Simulation summary

Q: What does DFT (r2SCAN) give for monoclinic AlNbO₄ (space group #12) (+1.5% [010] uniaxial strain)?
A: The average volume per atom is 11.8 Å³ per atom.

Q: What does r²SCAN+D3(BJ) give for Ag₂InBS₄ (space group #82) (+1% isotropic strain within the (001) plane)?
A: The average volume per atom is 20.0 Å³ per atom.

Q: What does mTASK give for ordered In₀.₂₅Al₀.₇₅N (space group #25)?
A: The calculated energy band gap is 3.11 eV.

Task: estimate the DFT-PBEsol result for Cu₂AuIn₂ (space group #156) (same cell size and shape as Ni₂AuIn₂).
Answer: DOS near E_F (about ±0.2 eV) 0.244 states/eV per atom, free-carrier plasma energy averaged over all directions 7.013 eV, in-plane Drude plasma frequency 7.509 eV, Drude ħω_p (c-axis component) 5.899 eV, direction-averaged ρλ 11.63 10⁻¹⁶ Ω m² and resistivity–mean free path product in the basal plane 10.50 10⁻¹⁶ Ω m²